{"formula": "GeNbAsO6", "sg": "P312, #149", "xc": "SCAN", "energy of formation [eV/atom]": -1.7}
{"formula": "W3HfSe6Te2", "sg": "P3m1", "xc": "MACE-MPA-0 (machine-learned potential)", "remark": "doubtful: it includes the strain energy of another functional's geometry", "energy of formation [eV/atom]": -0.5}
{"formula": "CaMg7Si4", "sg": "P-43m, #215", "xc": "DFT-PBE", "energy of formation [eV/atom]": -0.2}
{"formula": "WMoIrPt", "sg": "Pmm2", "xc": "SevenNet-0 (machine-learned potential)", "energy of formation [eV/atom]": -0.4}
{"formula": "CuBiTe2", "sg": "P3m1, #156", "xc": "SevenNet-l3i5 (machine-learned potential)", "energy of formation [eV/atom]": 0.0, "experiment": "CuBiTe2 (phase not stated): formation enthalpy -61.3 kJ/mol (298 K, EMF)"}
{"formula": "LiInHf2O6", "sg": "Pmm2, #25", "xc": "DFT-PBE", "remark": "doubtful: it includes the strain energy of another functional's geometry", "energy of formation [eV/atom]": -2.6}
{"formula": "LuSbP", "sg": "C2, #5", "xc": "rSCAN", "remark": "doubtful: it includes the strain energy of another functional's geometry", "energy of formation [eV/atom]": -0.8}
{"formula": "Pt4S3Se5", "sg": "P3m1", "case": "P3m1 order with 25% unlike pairs", "xc": "DFT (LDA)", "remark": "doubtful: it includes the strain energy of another functional's geometry", "energy of formation [eV/atom]": -0.4}
{"formula": "BePbCTe", "sg": "I2_12_12_1, #24", "xc": "DFT-r2SCAN", "energy of formation [eV/atom]": 0.5}
{"formula": "Zn6GaSb", "sg": "P-6m2, #187", "xc": "LDA+SOC", "remark": "doubtful: it includes the strain energy of another functional's geometry", "energy of formation [eV/atom]": 0.2}
{"formula": "La2CoP2Se", "sg": "P-6m2, #187", "xc": "DFT (LDA)", "remark": "doubtful: it includes the strain energy of another functional's geometry", "energy of formation [eV/atom]": -0.6}
{"formula": "ordered CdSe0.5Te0.5", "sg": "P3m1, #156", "xc": "DFT-PBEsol", "energy of formation [eV/atom]": -0.4}